Simulation summary

Within r²SCAN, magnesium iron indium sulfide (MgFeInS4) (space group P3m1, trigonal) is found to have a calculated E_g^dir of 0.96 eV.
Within r2SCAN+rVV10, gold fluoride (AuF5) (space group C2/c, monoclinic) (remark: the magnetic order is undecided) is found to have a maximum on-site magnetic moment of 0.15 μ_B, a spontaneous magnetization of 0.08 T, an absolute spin polarisation at the Fermi level of 51 % and a lowest energy among non-FM spin configurations, referenced to FM of 4 meV per magnetic atom.
Within r²SCAN, Y2OsIr3B4 (space group C2) is found to have a net magnetic moment μ of 0.00 Bohr magnetons per atom.
Within r²SCAN, magnesium titanium oxide (MgTi2O4) (space group P41212, tetragonal) is found to have a formation enthalpy of -3.10 eV atom⁻¹.